DFT results

Within r2SCAN+rVV10, CsCuScSe3 (#63) is found to have a formation energy from the elements of -1.32 eV/atom.

Within r²SCAN, MnCu6In (#166) is found to have a formation energy from the elements of 0.03 eV/atom.

Within r²SCAN, SrIr2SnAs (P4/nmm) is found to have a formation energy from the elements of -0.58 eV/atom.

Within r²SCAN, RuPtAl2 (#225) is found to have a net magnetic moment μ of 0.00 μB/atom.